Simulation summary

Task: estimate the LDA result for L10 NiCu(101) (P4/mmm) (8.0 Å film).
Answer: electron work function 5.39 eV

Task: estimate the r2SCAN result for the (111) surface of Ir2P (Fm-3m) (9.7 Å film).
Answer: electron work function 4.98 eV

Task: estimate the r2SCAN result for the (100) facet of Ta-W compound TaW (Cmmm) (6.4 Å film).
Answer: electron work function 4.00 eV

Task: estimate the PBE result for the (110) surface of MnFeNi2 (P4/mmm) (3.7 Å film).
Answer: electron work function 4.50 eV